## In2SbBi (R3m), neutral Sb-on-Bi antisite, under +0.8% of biaxial strain in the (0001) plane ({111} on the underlying cubic axes), 28-atom cell, from the pure elements
PBE results
remark: doubtful: it includes the strain energy of another functional's geometry
formation energy: -0.36 eV

## Ga2Al2SbAs3 (Amm2), neutral As_Sb, 48-atom supercell, referenced to the pure elements
PBEsol results
formation energy: -0.75 eV

## PdPt3Ge4 (Pm)
LDA results
N(E) within ~0.4 eV of E_F: 0.268 states/eV per atom
mixing energy relative to PtGe and PdGe in the Pnma structure: -8.661 meV/atom

## DyLaRu6B4 (P6/mmm)
PBE results
calculated band-gap energy: 0.00 eV

## Mg4AlInB12 (Immm)
PET-OMAD-S (machine-learned potential) results
modulus of rigidity (Hill average): 82.58 GPa
Young's modulus (Voigt–Reuss–Hill average): 212.1 GPa
maximum zone-centre phonon frequency ω_max of the modelled cell: 828.5 cm-1
mixing energy relative to Mg2AlB6 and Mg2InB6 in the P6/mmm structure: 25.60 meV/atom
ν_H: 0.284
polycrystalline P-wave velocity: 8.772 km s⁻¹

## PbFCl-type zirconium oxysulfide (100) surface, 9.0 Å thin film
r2SCAN+D3(BJ) results
E_surf: 1.26 J m-2

## NbWS2Se2 (Cm), sheet, 2-layer-thick film
optB88-vdW results
N(E) within ~0.2 eV of E_F: 0.553 states/eV per atom

## InGaAsSb (11-20) surface (P3m1), 8.6 Å thin film
PBEsol results
valence band maximum below the vacuum level: 4.91 eV

## molybdenite (molybdenum disulfide) (P6_3/mmc)
PBE results
calculated largest gap near E_F: 0.873 eV
calculated E_gap (HOMO-LUMO): 0.873 eV

## Ti4CN3 (C2/m), (010) surface, 7.5 Å film
PBEsol results
E_surf: 3.24 J m-2

## α-MoSi2 (I4/mmm), (100) surface, 8.0 Å film
PBEsol results
vacuum work function: 4.86 eV
experimental value: MoSi2 (I4/mmm): work function 4.73 eV

## Mo3Ag (P2/m), neutral N_i, 24-atom supercell, Mo-rich conditions
r2SCAN results
formation energy: -0.71 eV

## LiCdPtSn (F-43m), neutral Sn_Pt, cell size N_atoms = 32
rSCAN results
N(E) within ~0.4 eV of E_F: 0.247 states/eV per atom

## BaSrHf6O12 (R3m)
MACE-MPA-0 (machine-learned potential) results
bulk modulus: 121 GPa

## barium zinc fluoride (010) surface (Cmc2_1), 14.6 Å thin film
B3LYP results
valence band maximum below the vacuum level: 8.97 eV

## Ta5Ge3 (Fmmm), neutral v_Ta (4-fold site), cell size N_atoms = 32
r2SCAN results
N(E) within ~0.4 eV of E_F: 0.346 states/eV per atom

## TiTaNbC3 (110) surface (I4mm), 4.4 Å thin film
PBEsol results
vacuum work function: 3.55 eV

## Mg5Zn2O7 (R-3m), Li_Mg (site 2 of 3), Li doping level: 20%
PBEsol results
largest local spin magnetic moment μ_spin: 0.328 μB

## MoSSe (Cm)
LDA results
m_h* (harmonic average over directions): 0.831 m₀

## cubic dititanium carbide (001) surface, 4.3 Å thin film
PBEsol results
calculated band-gap energy: 0.00 eV

## CoAuZn2 (P4/mmm)
PBE results
cell length a: 3.096 Å
lattice constant c: 5.825 Å
crystallographic density D_x: 11.50 g/cm3
mean nearest-neighbour distance: 2.585 Å
shortest nearest-neighbor distance: 2.536 Å

## Al5P2As3 (I-4m2)
PET-OMat-S (machine-learned potential) results
remark: without LO-TO splitting
top zone-centre optical mode: 444 cm-1

## ThTiB4 (Cmmm), Hf_Th, 1/4 substitution
SevenNet-0 (machine-learned potential) results
substitution energy E_sub: -0.05 eV

## 9R lithium (11-20) surface (R-3m), 6.1 Å thin film
MEAM (force field) results
E_surf: 0.40 J m-2